DFT results

According to HSE12s+SOC, Nb2V2C3 (C2/m, #12) has a density of states within about 0.2 eV of the Fermi level of 0.373 states/eV per atom. At the HSEsol+SOC level, ZrAu4 (I4/m, #87) shows a density of states within about 0.2 eV of the Fermi level of 0.256 states/eV per atom. At the r²SCAN level, Pd2Cu2Sn (C2/m, #12) shows a density of states within about 0.2 eV of the Fermi level of 0.370 states/eV per atom. According to MS1, TaC2 (P6/mmm, #191) (at the lattice parameters of TaB2) has a density of states within about 0.2 eV of the Fermi level of 0.450 states/eV per atom and a mean Fermi velocity of 8.391 10⁵ m/s. At the HSE level, Mn6CO2 (P-31m) (at 10 GPa) shows a density of states within about 0.2 eV of the Fermi level of 0.276 states/eV per atom, a spin polarisation near the Fermi level of -88.83 % and a largest spin moment on one atom of 3.986 μB. According to GGA-PBEsol, TiPt3Cu2 (Cmmm, #65) has a density of states within about 0.2 eV of the Fermi level of 0.385 states/eV per atom, a shear modulus (Hill average) of 94.33 GPa, a Young's modulus (Hill average) of 249.0 GPa, a Poisson's ratio (Hill average) of 0.320, a longitudinal speed of sound in a polycrystal of 4.822 km/s and a transverse speed of sound in a polycrystal of 2.482 km/s. At the WC level, Ti3MoCo2Cu2 (P4mm, #99) shows a density of states within about 0.2 eV of the Fermi level of 0.615 states/eV per atom. At the PBEsol+SOC level, NbCr3Al2C2 (P3m1, #156) (-3% biaxial strain parallel to (0001)) (remark: doubtful: the average over energy may be far from the value at the Fermi level itself, and can even change the other way) shows a density of states within about 0.2 eV of the Fermi level of 0.688 states/eV per atom.